W4IrNi (space group R-3m)
functional: DFT (PBEsol)
ρ_calc: 16.37 g cm⁻³
average nearest-neighbor distance: 2.529 Å
a-axis length: 3.837 Å
c-axis length: 23.55 Å
average of the 8 shortest interatomic distances from the Ir site: 2.640 Å